Mn$_2$CsP$_2$ (space group I4/mmm)
functional: DFT-r2SCAN
percent change of axes for 1 percent of volume (a): 0.26
percent change of axes for 1 percent of volume (c): 0.48